First-principles data

[r2SCAN meta-GGA] TiPt8 [#139], (211) facet: surface energy γ = 2.1 J m-2
[r2SCAN meta-GGA] VFe [#227], (110) facet: surface energy γ = 2.5 J m-2
[r2SCAN meta-GGA] Sc5MgIn2 [Amm2], (111) surface: surface energy γ = 1.3 J m-2
[r²SCAN+rVV10] SbTe2 [#164], (11-20) facet (remark: perhaps lowered by a distortion): surface energy γ = 0.3 J m-2
[r2SCAN meta-GGA] TbCuAsH [#129], (103) facet: surface energy γ = 1.1 J m-2
[r2SCAN meta-GGA] Zr4TlC3 [#166], (01-18) facet: surface energy γ = 1.6 J m-2
[r2SCAN meta-GGA] Zr3O [R-3c], (11-26) surface: surface energy γ = 2.0 J m-2
[r²SCAN+U] HfVBr6 [#162], (10-10) facet: surface energy γ = 0.0 J m-2
[DFT (PBEsol)] HgBi2 [#164], (01-12) facet (remark: perhaps lowered by a distortion): surface energy γ = 0.3 J m-2
[r2SCAN meta-GGA] YNiIn2 [Cmcm], (112) surface, no spin: surface energy γ = 1.1 J m-2
[r²SCAN+rVV10] CuSn2Sb3 [#9], (010) facet: surface energy γ = 0.7 J m-2
[r2SCAN meta-GGA] Sc3SbTe2 [#71], (103) facet: surface energy γ = 0.4 J m-2
[r2SCAN meta-GGA] K3AlO3 [C2/m], (11-1) surface: surface energy γ = 0.4 J m-2
[r2SCAN meta-GGA] V3B4 [#71], (015) facet: surface energy γ = 3.3 J m-2
[r2SCAN meta-GGA] Ta5GaSn2 [#140], (211) facet: surface energy γ = 2.1 J m-2
[r2SCAN meta-GGA] BaPdGa [Pnma], (101) surface: surface energy γ = 0.5 J m-2
[r2SCAN meta-GGA] HfMoN2 [Pnma], (112) surface: surface energy γ = 2.1 J m-2
[r²SCAN+rVV10] Sc2NiSi [#38], (001) facet, no spin: surface energy γ = 1.3 J m-2
[r2SCAN meta-GGA] Cd2Zn [#225], (110) facet: surface energy γ = 0.7 J m-2
[DFT-LDA] Ni5Rh4 [#139], (101) facet: surface energy γ = 2.8 J m-2
[r2SCAN meta-GGA] AlPO4 [I-4], (112) surface: surface energy γ = 1.3 J m-2
[r2SCAN meta-GGA] Sc2ZrCo9 [R-3m], (10-14) surface: surface energy γ = 2.2 J m-2
[r2SCAN meta-GGA] Nb4W2Mo3 [P-3m1], (11-22) surface: surface energy γ = 3.3 J m-2
[r2SCAN meta-GGA] YSbO4 [P-1], (102) surface: surface energy γ = 1.3 J m-2